Simulation summary

* underdense amorphous InGaZnO4 of density 5.53 g/cm³, Ga atom (bonded to 5 O; 2.65 Å from the defect) at an O vacancy holding two H (charge +2; as one H on metal and a hydroxyl; the missing O was bonded to 1 Ga and 2 Zn; nearest metals Ga at 2.1 Å, Zn at 2.2 Å, Zn at 2.5 Å, Zn at 3.3 Å and Ga at 3.9 Å): r²SCAN (remark: not checked against measurements; a learned potential made the glass; without the cell's charged background, about 0.2 eV higher per unit of positive charge; with the core hole its sign may differ) Ga 1s binding energy shift without final-state effects, relative to the Ga average in the defect-free film 0.30 eV, change in the atom's initial-state Ga 1s binding energy on introducing the defect 0.28 eV